Simulation summary

When LiCo(CO3)2 in R-3, #148 is calculated with r2SCAN+U, the splitting of the top two valence bands is 0.01 eV. When NiPd5Cu4 in P4/mmm, #123 is calculated with r2SCAN + SOC, the magneto-crystalline anisotropy energy density K_MCA is 0.18 MJ/m³ and the magneto-crystalline anisotropy energy E_MCA is 0.15 meV per magnetic atom. When La8Ge3Sb3 in C2 is calculated with r2SCAN+rVV10, the D(E_F) is 0.89 per eV per atom. We ran r²SCAN on MoNi3Rh3 in P63/m and found that its atomic volume is 13 Å3/atom. When Mg5Al(OH)13·4H2O in P1 is calculated with r2SCAN+rVV10 shifted to the HSE06 gap, the zero-frequency electronic refractive index is 1.49, the clamped-ion dielectric permittivity ε(∞) is 2.23, the refractive index at a wavelength of 589 nm is 1.50, the long-wavelength refractive-index anisotropy is 0.032, the refractive-index anisotropy at 589 nm is 0.032 and the V_d is 73. We ran r²SCAN on Au14SnAs in Amm2 and found that its maximum ρλ over the transport axes is 19.4 ×10⁻¹⁶ Ω m². We ran r2SCAN shifted to the HSE06 gap on KTl4F5 in I4/m, #87 and found that its E_onset (direct absorption, α = 1/μm) is 4.15 eV, its theoretical offset of the absorption onset above the band gap is 0.22 eV, its E_onset (direct absorption, α = 10/μm) is 4.22 eV, its direct absorption coefficient at 589 nm is 0.00 per μm and its ideal solar cell efficiency for a 0.5 μm thick absorber with direct absorption only is 0.0 %. When Sr2Ca(BO3)2 in C2/m, #12 is calculated with r²SCAN, the theoretical VBM–CBM gap is 4.6 eV. We ran r²SCAN on BaGa2AlGe in Imm2 and found that its Ga–Ga nearest-neighbor distance is 2.63 Å, its Ga–Ge nearest-neighbor distance is 2.64 Å, its Al–Ge nearest-neighbor distance is 2.66 Å and its Ba–Ga nearest-neighbor distance is 3.46 Å. We ran r²SCAN on ZrTi2Si in Cmcm and found that its atomic volume is 18 Å3/atom. We ran r2SCAN shifted to the HSE06 gap on K2NpTiO6 in Fm-3m, #225 and found that its E_onset (direct absorption, α = 10/μm) is 3.78 eV, its direct absorption coefficient at 589 nm is 0.00 per μm and its ideal solar cell efficiency for a 0.5 μm thick absorber with direct absorption only is 0.6 %. We ran r2SCAN+U on CeCoPa2O8 in P2/m, #10 and found that its Co–O nearest-neighbor distance is 2.05 Å, its Pa–O nearest-neighbor distance is 2.18 Å and its Ce–O nearest-neighbor distance is 2.31 Å.